## bare NiAl(110), surface Ni atom (bonded to 6 Al and 4 Ni, and to Ti of the adsorbate; 0.1 Å below the adsorbate-free surface's top heavy atom) beside intact adsorbed TiI4, coverage 1.08 per nm²
PBEsol ΔSCF on r2SCAN+rVV10 geometries results
remark: its lab check passed, but had no case like this; at best metastable, as a reacted form is lower
core-level Ni 2p3/2 binding energy (from the Fermi level, calibrated to one measured line): 853.32 eV
core-level Ni 2p3/2 binding-energy shift (relative to the substrate's own line): 0.45 eV

## C (carbon) in No. 227, Tc_C, lowest formation energy configuration for each q
DFT-HSE06 results
isotropic principal value of the elastic dipole (positive if it expands the crystal) (charge +1, Fermi level at the valence band top): 38.4 eV

## Mg on the Si site at the Σ11 (113)[1-10] symmetric tilt grain boundary of fluorite-structured CoSi2, areal solute density 1.07 atoms/nm²
DFT-PBEsol results
remark: not checked against measurements
segregation energy from the same sort of site in bulk CoSi2 (negative if bound) (most stable site): -1.10 eV

## gas-phase dissociative electron attachment e⁻ + Co(MeCp)2 → Co(MeCp) + MeCp⁻
ωB97M-V//ωB97X-D3(BJ) results
remark: not checked against measurements
thermochemical threshold energy at 0 K: 2.00 eV